1. monoclinic CaCdV2O7 (C2, #5): r2SCANh cell volume per atom 14 A^3/atom
2. tetragonal Au3Cd (I4/mmm, #139), uniaxially strained by +2% along [110]: HSE06 calculated band gap 0.0 eV
3. orthorhombic PtCuF4 (Immm, #71), under uniaxial strain of +3% in the [100] direction, other dimensions fixed: r2SCAN average DOS within approximately ±0.2 eV of the Fermi level 0.260 states/eV per atom, DOS spin polarization near EF -78.73 %, largest single-site spin moment (m_max) 0.590 Bohr magnetons, E(ε) − E(0) 2.944 meV/atom, tension-positive uniaxial stress 2.372 GPa
4. tetragonal Nb5MoCu4 (P4/mmm, #123): SevenNet-l3i5 (machine-learned potential) G_VRH 28.44 GPa, Young's modulus E in the Hill approximation 80.61 GPa, elastic modulus C11 169.6 GPa, elastic modulus C12 160.0 GPa, elastic modulus C13 148.4 GPa, elastic modulus C33 208.8 GPa
5. trigonal ordered Ga0.5Al0.5P0.25As0.75 (P3m1, #156), uniaxially strained by +1% along [0001]: PBEsol cell volume per atom 22 A^3/atom
6. cubic NbV4Rh (F-43m, #216), uniaxially strained by -3% along [001]: HSE06 calculated band gap 0.0 eV
7. MoPt3NiSi7 (Pmm2): vdW-DF2 (remark: doubtful: it includes the strain energy of another functional's geometry) formation energy from the elements 0.0 eV atom⁻¹
8. hexagonal Sc2PBi (P63/mmc, #194): SCAN cell volume per atom 22 A^3/atom
9. Cs2HAuBr6 (I4/mmm): r2SCAN cell volume per atom 34 A^3/atom
10. La4Pd3Li (Pmm2), on the lattice of La4Au3Li: vdW-DF-cx average DOS within approximately ±0.2 eV of the Fermi level 0.966 states/eV per atom
11. orthorhombic AuPdNiGa (Pmmm, #47): MACE-MPA-0 (machine-learned potential) min. optical phonon freq. at Γ (imag. as negative) 69.02 1/cm
12. rhombohedral Sc2InS (R-3m, #166): PET-MAD-S 1.6 (machine-learned potential) elastic modulus C44 57.33 GPa, polycrystalline Poisson's ratio ν (Hill average) 0.238, longitudinal sound velocity vl (polycrystalline) 5.362 km/s, polycrystalline shear wave velocity 3.145 km/s, Debye temperature ΘD from the average sound velocity 377.0 K
13. rhombohedral Mg2YSbO6 (R3, #146): LDA (remark: doubtful) hole eff. mass (directional harmonic avg.) 3.314 m_0
14. trigonal TaW2S4Se2 (P3m1, #156), +2.25% (0001) biaxial strain, out-of-plane dimension fixed: HSE06+D3(BJ) average DOS within approximately ±0.2 eV of the Fermi level 0.173 states/eV per atom
15. monoclinic SrPb2 (P21/m, #11): r2SCAN formation energy from the elements -0.5 eV atom⁻¹
16. rhombohedral Cd4GeTe5 (R-3m, #166): HSE06 (remark: doubtful: it includes the strain energy of another functional's geometry) formation energy from the elements -0.3 eV atom⁻¹
17. rhombohedral ordered CsSn0.5Ge0.5I3 (R3m, #160), uniaxially strained by +2% along [11-20]: PBEsol cell volume per atom 43 A^3/atom
18. CuBiTe (C2/c): HSE06 cell volume per atom 27 A^3/atom
19. pyrite-type NiF2, moments aligned ↑↑↓↓: DD-RSH-CAM calculated lowest direct bandgap 8.751 eV, largest single-site spin moment (m_max) 1.863 Bohr magnetons; vs measured: NiF2 (P42/mnm): band gap = 9.0 eV; NiF2 (tetragonal, P42/mnm): ordered moment = 2 μB (for Ni, 23 K)
20. monoclinic B2SbAs (Cm, #8), uniaxially strained by +2% along [100]: PET-OMAD-S (machine-learned potential) cell volume per atom 16 A^3/atom
21. hexagonal LiS (P63/mmc, #194), +4.5% isotropic strain within the (0001) plane: HSE06 calculated lowest direct bandgap 2.594 eV, hole eff. mass (directional harmonic avg.) 0.867 m_0, E(ε) − E(0) 19.09 meV/atom, ⟨σ∥⟩ (tension positive) 3.884 GPa
22. NiAs-type MgTe (P63/mmc, #194): LDA average electron effective mass 0.28 m_0
23. monoclinic Pd2PtC2 (C2, #5), -4.5% (010) biaxial strain, out-of-plane dimension fixed: HSE06 calculated band gap 0.0 eV
24. NbRu4Ge3 (I4/mmm): PBEsol+DMFT maximum PM-phase persistent d-shell moment 0.128 Bohr magnetons, largest instantaneous d-shell magnetic moment 1.628 Bohr magnetons, quasiparticle mass enhancement 1.173